Simulation summary

Calculations on LaO3Y in P3m1 with HSE06@PBE yield a theoretical direct band gap of 6.256 eV.
With HSE06@PBE, we obtain for vacancy-ordered double perovskite Cl6Cs2Sn in Fm-3m (pressure: 1 GPa) a theoretical direct band gap of 3.932 eV. As measured, Cl6Cs2Sn (vacancy-ordered double perovskite, Fm-3m) at ambient pressure has a band gap of 3.9 eV.
Calculations on CO8Si3 in C2 (+0.75% (001) biaxial strain) with LDA yield a theoretical direct band gap of 5.731 eV.
With HSE06@PBE, we obtain for PtS4Sn in P2/m (+2% equibiaxial strain in (100), other strain components zero) a theoretical direct band gap of 1.649 eV.